Computed values

At the rev-vdW-DF2 level, Mo(N(CH3)2)2 adsorbed on Si-terminated tetragonal MoSi2(112) shows a minimum bond length from adsorbed-species molybdenum to surface silicon of 2.47 Å, a nearest-neighbour distance from adsorbate Mo to surface Mo of 3.22 Å, a minimum bond length from adsorbed-species nitrogen to surface silicon of 1.85 Å, a max. Mo-N bond length (adsorbate) of 2.35 Å and a C–N bond length in the adsorbate of 1.47 Å.

At the rev-vdW-DF2 level, Mo(CH3C(CH2)(CH3)N) adsorbed on Si-terminated Mo5Si3(110) shows a minimum bond length from adsorbed-species molybdenum to surface silicon of 2.42 Å, a nearest-neighbour distance from adsorbate Mo to surface Mo of 2.79 Å, a minimum bond length from adsorbed-species nitrogen to surface molybdenum of 2.06 Å, a Mo–C bond length in the adsorbate of 2.13 Å, a C–C bond length in the adsorbate of 1.53 Å and a Mo–N bond length in the adsorbate of 2.25 Å.

At the rev-vdW-DF2 level, MoOBr4 on Si-terminated Mo3Si(110) shows a minimum bond length from adsorbed-species molybdenum to surface silicon of 2.54 Å, a nearest-neighbour distance from adsorbate Mo to surface Mo of 2.55 Å, a minimum bond length from adsorbed-species bromine to surface molybdenum of 2.62 Å, a minimum bond length from adsorbed-species bromine to surface silicon of 2.37 Å, a minimum bond length from adsorbed-species oxygen to surface silicon of 1.70 Å and a minimum bond length from adsorbed-species oxygen to surface molybdenum of 2.15 Å.

According to rev-vdW-DF2, atomic molybdenum on the Mo(321) surface precovered with silicon at 16.2 atoms/nm² (1.11 nm² cell) (remark: the surface itself rearranges; the layer rearranges into a higher form than its reference, and a lower one may exist) has a minimum bond length from adsorbed-species molybdenum to surface silicon of 2.33 Å and a nearest-neighbour distance from adsorbate Mo to surface Mo of 3.23 Å.